Simulation summary

Compound	Symmetry	Case	Theory	Remark	Substitution energy E_sub [eV]
β-NbPt3	-	Cd_Nb center (site 2 of 2), site fraction 1/8	PET-OMat-S (machine-learned potential)	-	1.76
Ti5RhPd4	P4/mmm	Sc substituting for Ti (site 1 of 3), 1 in 20	PBEsol	-	-0.12
W2Ag2CuAl3	P4mm	V substituting for W (next to 4 Ag, 4 Al and 4 Cu), 1 in 8	PBEsol	-	-0.76
gray tin (tin)	-	Be_Sn center, site fraction 1/32	r²SCAN	doubtful	1.09
PtSi2	Pnnm	Bi_Si center, site fraction 1/16	PET-OMat-S (machine-learned potential)	-	0.97
ordered Mg0.6Hg0.4Se	I-4m2	P_Se center (next to 4 Hg), site fraction 1/25	OFR2	doubtful: it includes the strain energy of another functional's geometry	1.39
YbH2O2Cl	P2_1/m	F_Cl center, site fraction 1/4	HSE06	doubtful: it includes the strain energy of another functional's geometry	-1.79
KCuSe	P6_3/mmc	Br_Se center, site fraction 1/8	r2SCAN+D4	-	1.42
A15 trimolybdenum silicide	Pm-3n	In_Si center, site fraction 1/8	r²SCAN	-	2.00
Pt2AuZn7	P3m1	Al_Pt center (8-fold site), site fraction 1/6	r²SCAN	-	1.73
CrGa2AlO6	R3	Pt substituting for Cr, 1 in 4	PBEsol	-	5.63
In2CuAu3Sn3	P3m1	Mg_In center (4-fold site), site fraction 1/8	r2SCAN+SOC	doubtful: it includes the strain energy of another functional's geometry	-0.79
Sc2Zr3C4	C2/m	Hf_Zr center (6-fold site), site fraction 1/9	r2SCAN+SOC	-	-0.13
K2NaInAs2	C2/c	Ge_As center, site fraction 1/8	MACE-MPA-0 (machine-learned potential)	-	1.23
TaMnB4	P6/mmm	Cu substituting for Mn, 1 in 8	PBEsol	-	2.19
La2Ir4GaSi3	C222	Gd substituting for La, 1 in 6	MACE-MPA-0 (machine-learned potential)	-	-0.09
Cr5BSi3	P63/mcm	Nb substituting for Cr (8-fold site), 1 in 20	r²SCAN	doubtful	0.73
B3As2Sb	I-4m2	Ge_As center, site fraction 1/10	PBEsol	-	0.78
Hf2S3Se	-	Te substituting for Se in a sheet, 1 in 6	MS0	doubtful: it includes the strain energy of another functional's geometry	0.92
Sn4SbAs2	I-42m	Cd_Sb center, site fraction 1/5	SevenNet-l3i5 (machine-learned potential)	-	0.32
VNiP	P-62m	Cu_Ni center, site fraction 1/9	rev-vdW-DF2	doubtful: it includes the strain energy of another functional's geometry	1.15
α-UH2O4	-	Nb_U center, site fraction 1/8	MACE-MPA-0+D3(BJ) (machine-learned potential)	-	5.49
SrAg2Al3	P6/mmm	Cu_Ag center, site fraction 1/12	PBEsol	-	0.11
Sr2Cu4AlGe3	C222	Pd_Cu center (site 3 of 3), site fraction 1/12	r²SCAN	-	-1.09